Al<sub>12</sub>BaIr<sub>6</sub> (#166), 193Ir Mössbauer spectrum by r2SCAN → isomer shift at Ir nuclei with respect to a metallic Ir absorber 0.71 mm/s
Ga<sub>5</sub>IrRh<sub>4</sub> (#123), 193Ir Mössbauer spectrum by r2SCAN → isomer shift at Ir nuclei with respect to a metallic Ir absorber -1.26 mm/s
H<sub>6</sub>IrLiSr (#216), 193Ir Mössbauer spectrum by r2SCAN → isomer shift at Ir nuclei with respect to a metallic Ir absorber 0.48 mm/s, ΔE<sub>Q</sub>(Ir) 0.00 mm/s
Cr4Rh3Ir2 (C2/m), 193Ir Mössbauer spectrum by r2SCAN → isomer shift at Ir nuclei with respect to a metallic Ir absorber 1.24 mm/s
Co<sub>5</sub>Fe<sub>6</sub>Ir (#71), 193Ir Mössbauer spectrum by r2SCAN → isomer shift at Ir nuclei with respect to a metallic Ir absorber 0.91 mm/s
F<sub>6</sub>IrNa (#12), 193Ir Mössbauer spectrum by r2SCAN → isomer shift at Ir nuclei with respect to a metallic Ir absorber -0.42 mm/s
Ir<sub>2</sub>La<sub>3</sub>Mg (#72), 193Ir Mössbauer spectrum by r2SCAN → isomer shift at Ir nuclei with respect to a metallic Ir absorber 3.03 mm/s
La2IrGa7 (P-4m2), 193Ir Mössbauer spectrum by r2SCAN → isomer shift at Ir nuclei with respect to a metallic Ir absorber -0.19 mm/s
CaCl<sub>8</sub>IrNa<sub>2</sub> (#10), 193Ir Mössbauer spectrum by r2SCAN+rVV10 → isomer shift at Ir nuclei with respect to a metallic Ir absorber -1.19 mm/s
Cr3RhIr4 (I4/mmm), 193Ir Mössbauer spectrum by r2SCAN → isomer shift at Ir nuclei with respect to a metallic Ir absorber 1.01 mm/s
Ba<sub>3</sub>IrO<sub>9</sub>Ru<sub>2</sub> (#166), 193Ir Mössbauer spectrum by r2SCAN → isomer shift at Ir nuclei with respect to a metallic Ir absorber -0.92 mm/s
IrCu2Zn5 (I4/mmm), 193Ir Mössbauer spectrum by r2SCAN → isomer shift at Ir nuclei with respect to a metallic Ir absorber -0.77 mm/s
BaCu<sub>2</sub>Ir (#160), 193Ir Mössbauer spectrum by r2SCAN → isomer shift at Ir nuclei with respect to a metallic Ir absorber 1.14 mm/s
Cs<sub>3</sub>H<sub>9</sub>Ir<sub>2</sub> (#194), 193Ir Mössbauer spectrum by r2SCAN → isomer shift at Ir nuclei with respect to a metallic Ir absorber 0.45 mm/s
CaIrSi (#129), 193Ir Mössbauer spectrum by r2SCAN → isomer shift at Ir nuclei with respect to a metallic Ir absorber 0.02 mm/s
GaIr<sub>2</sub>Nb (#123), 193Ir Mössbauer spectrum by r2SCAN → isomer shift at Ir nuclei with respect to a metallic Ir absorber 0.24 mm/s
AlIrRhZr (#216), 193Ir Mössbauer spectrum by r2SCAN → isomer shift at Ir nuclei with respect to a metallic Ir absorber 0.67 mm/s, ΔE<sub>Q</sub>(Ir) 0.00 mm/s
B<sub>4</sub>FeIr<sub>2</sub>Rh<sub>2</sub>Y<sub>2</sub> (#69), 193Ir Mössbauer spectrum by r2SCAN → isomer shift at Ir nuclei with respect to a metallic Ir absorber 0.91 mm/s
IrKP (#129), 193Ir Mössbauer spectrum by r2SCAN+rVV10 → isomer shift at Ir nuclei with respect to a metallic Ir absorber -0.40 mm/s
GeIrO<sub>5</sub>Sr (#15), 193Ir Mössbauer spectrum by r2SCAN → isomer shift at Ir nuclei with respect to a metallic Ir absorber -1.38 mm/s
B<sub>2</sub>Ir<sub>3</sub>Na (#191), 193Ir Mössbauer spectrum by r2SCAN → isomer shift at Ir nuclei with respect to a metallic Ir absorber -0.21 mm/s
Al<sub>3</sub>In<sub>2</sub>IrSc<sub>3</sub> (#189), 193Ir Mössbauer spectrum by r2SCAN → isomer shift at Ir nuclei with respect to a metallic Ir absorber 1.06 mm/s
Y5IrPd2 (Pbam), 193Ir Mössbauer spectrum by r2SCAN → isomer shift at Ir nuclei with respect to a metallic Ir absorber 3.44 mm/s
Ir<sub>4</sub>Lu<sub>5</sub>Si<sub>10</sub> (#127), 193Ir Mössbauer spectrum by r2SCAN → isomer shift at Ir nuclei with respect to a metallic Ir absorber 0.60 mm/s